Simulation summary

a-InGaZnO4 (low density, 5.53 g/cc), Ga atom (neighbours O at 1.86, 1.86 and 1.89 Å; nearest metal Zn at 3.18 Å; 1.78 Å from the defect) with the most spin in its sphere at an O vacancy (charge +1; the missing O was bonded to 2 In and 1 Ga; nearest metals Ga at 1.8 Å, In at 2.4 Å, In at 3.0 Å, Zn at 3.1 Å and In at 3.4 Å) by HSE06 on r2SCAN geometries (remark: a learned potential made the glass; it may ionize in a larger cell; this form is never the stable one in HSE06) -> l = 0 component of the spin population in the atom's PAW augmentation sphere 0.126 electrons, p component of the local spin magnetization in the PAW sphere 0.099 electrons, d-projected spin population within the atomic PAW sphere 0.011 electrons